First-principles data

The (010) surface of Sc3RhGaAl2Sn2 in Amm2 (17.9 Å film) was studied in PET-OMat-S (machine-learned potential), where its surface energy σ equals 1.0 J/m2.